Computed values

Y4Te3S (Cmmm) was studied in r²SCAN+rVV10, where its electronic density of states at the Fermi level N(EF) equals 0.37 per eV per atom.

Within r²SCAN+rVV10, La2PS (P4/mmm, tetragonal) is found to have a ρλ along the worst axis of 20.5 ×10⁻¹⁶ Ω m².